Calculated properties

Crystal  System  Functional  Remark  Result
Ga-doped wurtzite Al0.67Sc0.33N with Ga on 8.33% of cation sites  (0001) film at +2% biaxial strain, one quasi-random Al28Sc16Ga4N48 cell  r2SCAN meta-GGA  not checked against measurements  longitudinal sound speed along c at open circuit 8.25 km/s
the reaction H2* + I* → HI* + H* on Al-terminated Al3Ta(110)  -  harmonic transition-state theory on optB88-vdW//rev-vdW-DF2  the same calculation in rev-vdW-DF2 missed its lab check on barriers  log10 of the forward rate constant in s⁻¹ (200 °C, per site at unit coverages) -6.3; log10 of the forward rate constant in s⁻¹ (300 °C, per site at unit coverages) -3.4; log10 of the forward rate constant in s⁻¹ (400 °C, per site at unit coverages) -1.4; log10 of the backward rate constant in s⁻¹ (300 °C, per site at unit coverages) 12.6